r2SCAN+rVV10 gives Rb2NaGaSb2 (Ibam) a formation energy of -0.57 eV per atom. r2SCAN+rVV10 gives orthorhombic Sn$_2$Se$_2$S (Immm) a shear modulus of 22.1 GPa, a Young's modulus of 55.1 GPa, a Poisson ratio of 0.25, a density of 5.56 g/cm³, a hydrostatic bulk modulus of 34.7 GPa and a universal anisotropy index of 1.6. r2SCAN meta-GGA predicts that HfZrCuGe4 (Cmcm) has a quadrupole coupling size (Zr) of 0.846 MHz, a highest NQR line (Zr) of 0.233 MHz, a field gradient Vzz (Cu) of 1.42 ×10²¹ V/m², a field gradient's asymmetry (Cu) of 0.01, a quadrupole coupling size (Cu) of 7.57 MHz and a highest NQR line (Cu) of 3.79 MHz. r2SCAN meta-GGA predicts that cubic SnYbRa$_2$O$_6$ (Fm$\bar{3}$m) has a magnetic moment of 0.00 μB per atom. r2SCAN meta-GGA predicts that orthorhombic TiCuLa$_2$S$_5$ (Cmc2$_1$) has a bulk over shear modulus of 1.89, a longitudinal sound speed of 5.26 km/s, a transverse sound speed of 2.93 km/s, a mean sound speed of 3.26 km/s, a Debye temperature of 354 K and a minimum lattice thermal conductivity of 0.82 W/(m K). r2SCAN+rVV10 predicts that K3Pm3NpS8 (R-3m) (remark: 4f levels left out) has an energy above hull of 31 meV/atom, a density of 4.05 g/cm³, a net moment without 4f moments of 0.00 μB per formula unit and a formation energy with spin-orbit coupling of -2.073 eV/atom. r2SCAN meta-GGA gives monoclinic FeMn$_2$ (C2/c) a largest spin moment within a sphere of 3.44 μB and a best other order less best altermagnet of -100 meV per magnetic atom. r2SCAN meta-GGA gives rhombohedral In$_2$Ir$_3$Hf$_2$ (R$\bar{3}$m) a resistivity times mean free path along worst axis of 25.5 ×10⁻¹⁶ Ω m².